Simulation summary

Hf<sub>4</sub>Fe<sub>5</sub>Co<sub>2</sub>Ni in P2
functional: r2SCAN meta-GGA
total magnetic moment per atom: 1.0 μB per atom

Fe2BrF5 in Imm2
functional: r2SCAN+U
maximum altermagnetic splitting ΔE<sub>max</sub>: 0.47 eV
average altermagnetic spin splitting: 0.074 eV
E(lowest non-altermagnetic order) − E(lowest altermagnetic order): 35.6 meV per magnetic atom

KSc<sub>3</sub>O<sub>5</sub> in R32
functional: GGA-PBE
total magnetic moment per atom: 0.0 μB per atom

BaRh<sub>2</sub>SnAs in I4mm
functional: r2SCAN meta-GGA
formation energy per atom: -0.8 eV per atom

NaLiB2O4 in P21/c
functional: r2SCAN+rVV10
V/N: 10 Å^3/atom

Y<sub>12</sub>Ru<sub>2</sub>Cu<sub>2</sub>Ag<sub>3</sub> in Immm
functional: r2SCAN meta-GGA
formation energy per atom: -0.2 eV per atom

LaCo<sub>2</sub>As<sub>2</sub> in I4/mmm, non-spin-polarized
functional: r2SCAN meta-GGA
modulus of rigidity: 46 GPa
E: 122 GPa

CsMn<sub>2</sub>F<sub>6</sub> in Fd-3m
functional: r2SCAN meta-GGA
mass per unit volume: 4.02 g cm⁻³
energy above the lowest-energy combination of other phases: -16 meV per atom
E<sub>coh</sub> per atom: 4.37 eV per atom
D(E<sub>F</sub>): 0.19 per eV per atom

samarium orthochromite (SmCrO<sub>3</sub>) in R-3c
functional: GGA-PBE
formation energy per atom: -2.7 eV per atom

ThMn<sub>2</sub>GaC in Cmcm
functional: r2SCAN meta-GGA
V/N: 16 Å^3/atom

Ba<sub>2</sub>LaFeS<sub>5</sub> in Fmmm
functional: r2SCAN meta-GGA
mass per unit volume: 4.55 g cm⁻³
energy above the lowest-energy combination of other phases: 4 meV per atom
E<sub>coh</sub> per atom: 5.02 eV per atom

K<sub>2</sub>NaMoF<sub>6</sub> in Fm-3m
functional: HSE06 hybrid DFT
computed VBM–CBM gap: 4.3 eV